Calculated properties

PBEsol predicts that the (010) facet of CrIrNi [P2_1/m] (6.2 Å thin film) has a work function of 5.33 eV. HISS gives the (11-20) facet of Zr2GaC [R3m] (9.9 Å thin film) a work function of 2.71 eV. HSE06 gives a (001) film of Hf4VC5 (about 11 Å thick ({100} on the underlying cubic axes)) a work function of 3.97 eV. BLYP predicts that the (110) facet of Lu5Ir2 [C2/c] (11.6 Å thin film) has a work function of 2.25 eV. PBEsol predicts that the (001) facet of Ba2Au [Fd-3m] (9.9 Å thin film) has a work function of 2.49 eV. r2SCAN predicts that the (110) facet of Nb5Mo4Al [P4/mmm] (6.9 Å thin film) has a work function of 4.65 eV. PBEsol predicts that the (001) surface of Ti6CrGa5 [Immm] (12.0 Å film) has a work function of 4.36 eV. LDA gives the (101) facet of RbMnP [P4/nmm] (14.5 Å thin film) a work function of 2.64 eV. r2SCAN predicts that the (110) surface of V4Cr5 [I4/mmm] (6.1 Å film) has a work function of 4.92 eV. BEEF-vdW gives the (001) facet of Ru4Ir4Ni [I4/mmm] (7.5 Å thin film) a work function of 5.42 eV. optB86b-vdW predicts that the (111) surface of alpha′-Ag3In [Pm-3m] (4.8 Å film) (remark: doubtful) has a work function of 4.45 eV. PBEsol predicts that a neutral Sb vacancy (site 2 of 2) in a sheet of Sb2S3 (30-atom cell) has a work function of 5.39 eV. OFR2 gives the (110) facet of ScZrZn2 [Fm-3m] (11.6 Å thin film) a work function of 3.91 eV. PBEsol gives a thin (001)-oriented layer of Zr3Sn (t ≈ 10 Å, outermost Sn atoms replaced with Ge) a work function of 3.94 eV. LDA gives the (001) surface of RuAl2 [Fddd] (11.0 Å film) a work function of 4.54 eV. r2SCAN+SOC predicts that a sheet of WSnS2Se2 (remark: doubtful) has a work function of 5.84 eV.